First-principles data

| Compound | Space group | Method | Remark | Formation enthalpy [eV per atom] |
|---|---|---|---|---|
| Ir2CoPtAl4 | Cmmm | r²SCAN+rVV10 | doubtful: it includes the strain energy of another functional's geometry | -0.9 |
| Ag2CuSn | #156 | DFT (r2SCAN) | - | 0.2 |
| As2OSe2 | #129 | PBE+D3(BJ) | - | -0.3 |
| Pb4Mn2O7 | #64 | PBE+U | - | -1.6 |
| Eu4Ti3O10 | #139 | PBE+U | - | -3.5 |
| Pb2SnTiS6 | Pmm2 | DFT (LDA) | doubtful: it includes the strain energy of another functional's geometry | -0.7 |
| KHgSb | #194 | DFT (PBE) | - | -0.4 |
| Nb2CN | #44 | PET-OMAD-S (machine-learned potential) | - | -0.9 |
| CaTi2SnO6 | #225 | DFT (PBEsol) | - | -2.8 |
| MoMn3Ge4 | #146 | DFT (PBE) | doubtful: it includes the strain energy of another functional's geometry | 0.0 |
| monoclinic InGaO3 | C2/m | DFT (PBE) | - | -1.6 |
| TiHfCN | P3m1 | DFT (PBEsol) | - | -0.9 |